DFT results

rev-vdW-DF2 run on Ge4SSe2Te [Pm, No. 6], +3.38% shear strain between [100] and [010] finished: mean distance to the nearest neighbour = 2.555 Å, shortest distance from Se to its first shell of neighbours = 2.580 Å, longest distance from Se to its first shell of neighbours = 2.625 Å
MACE-MPA-0+D3(BJ) (machine-learned potential) run on Ga3Al2AsSb4 [Cm, No. 8], -1% biaxial strain in the (001) plane finished: volume = 27.2 Å³ per atom